Computed values

PBEsol predicts that the (001) facet of Hf6Fe5Co (space group #71) (thickness t = 19.8 Å) has a WF of 4.32 eV. HSEsol gives the (100) facet of Ni6SnTeSe (space group #107) (thickness t = 5.6 Å) (remark: doubtful: the cells may differ in a second way, such as a distortion that only some of them made, so their differences needn't come from the stated change) a WF of 4.83 eV. HSE06 gives the (100) facet of YFe4As2 (space group #136) (thickness t = 10.7 Å) (remark: doubtful) a WF of 4.71 eV. r²SCAN predicts that the (110) facet of Ru2Ir3Zn (space group #123) (thickness t = 11.5 Å) has a WF of 5.18 eV. HSE06 gives the (100) facet of CoAuCu4Sn6 (space group #12) (thickness t = 12.5 Å) a WF of 4.49 eV. r²SCAN predicts that a (11-20)-oriented slab of MgSc2Au4In (roughly 12 Å in thickness, a {110} face of the cubic parent, outermost indium substituted with tin) has a WF of 4.02 eV. BEEF-vdW gives the (110) facet of Zr4TiIn5 (space group #123) (thickness t = 8.7 Å) a WF of 4.06 eV. v2-sregTM predicts that the (110) facet of Hf5CoZn4 (space group #123) (thickness t = 6.8 Å) has a WF of 4.38 eV. PBEsol gives the (11-20) facet of SrMgIrO6 (space group #149) (thickness t = 7.8 Å) a WF of 5.04 eV. r²SCAN predicts that the (010) facet of LaAsP (space group #14) (thickness t = 13.4 Å) (remark: doubtful) has a WF of 3.40 eV. SOGGA gives the (10-10) surface of Pd2NiTe6 (space group P-31m) (11.9 Å film) a WF of 4.61 eV. HSE06 predicts that a (101)-oriented slab of CuGa2Te4 (thickness t ≈ 10 Å (ordered-cell indices), Se substitution at the outermost Te sites) has a WF of 5.73 eV. r²SCAN+rVV10 gives the (010) facet of CaMgNi2In4 (space group #38) (thickness t = 10.5 Å) a WF of 4.05 eV. HSE06 gives the (010) facet of ZrTe2 (space group #12) (thickness t = 5.8 Å) (remark: doubtful: this k-mesh is coarse for a metal) a WF of 4.56 eV. rev-vdW-DF2 gives a (0001)-oriented slab of Pt3Ag2 (t ≈ 12 Å, outermost Pt atoms replaced with Ru) a WF of 5.71 eV. r²SCAN gives a (10-10)-oriented slab of MgIr2Sn2 (thickness t ≈ 12 Å (ordered-cell indices), Ru substitution at the outermost Ir sites) a WF of 4.39 eV. HISS+SOC gives the (100) surface of SrAuP (space group I41md) (6.4 Å film) (remark: doubtful: this k-mesh is coarse for a metal) a WF of 3.51 eV. PBEsol gives the (110) surface of Ga7Al3 (space group C2/m) (15.3 Å film) a WF of 4.30 eV. BLYP predicts that the (100) facet of LaAu2GaSi (space group #129) (thickness t = 6.5 Å) has a WF of 3.30 eV. r²SCAN predicts that the (100) surface of FeRh2Co (space group I-4m2) (5.5 Å film) has a WF of 4.60 eV. r²SCAN+D4 predicts that the (010) facet of La6P5S (space group #12) (thickness t = 6.3 Å) has a WF of 3.12 eV. r²SCAN gives the (11-20) facet of TaNiCu (space group #187) (thickness t = 10.3 Å) a WF of 4.78 eV. r²SCAN gives the (101) facet of Mg5Zn4Al4 (space group #87) (thickness t = 3.8 Å) a WF of 3.76 eV. r²SCAN predicts that the (11-20) facet of TiRu3Al2 (space group #164) (thickness t = 8.5 Å) has a WF of 4.71 eV. GAM predicts that a (110)-oriented slab of PtAg3Zn4 (t ≈ 8 Å, outermost Ag atoms replaced with Cu) (remark: doubtful) has a WF of 4.26 eV. PBEsol predicts that the (100) facet of In3Al2P5 (space group #12) (thickness t = 16.2 Å) has a WF of 4.77 eV. LDA gives the (110) surface of TaCu2Zn3 (space group P4/mmm) (6.0 Å film) a WF of 4.24 eV. SOGGA gives a (001)-oriented slab of Mg5TiIr6 (roughly 13 Å in thickness, a {110} face of the cubic parent, outermost magnesium substituted with zinc) a WF of 4.41 eV. PBEsol predicts that the (100) facet of Rh8Co (space group #139) (thickness t = 8.0 Å) (remark: not the ground state) has a WF of 4.57 eV. r²SCAN+rVV10 predicts that the (100) facet of Hf3CoGe2 (space group #62) (thickness t = 15.8 Å) has a WF of 4.30 eV. HISS predicts that the (110) facet of NaCl-type CeSb (thickness t = 11.1 Å) (remark: doubtful) has a WF of 3.71 eV. PBEsol gives the (010) facet of Hf2TiMoSi2 (space group #11) (thickness t = 10.5 Å) a WF of 3.84 eV.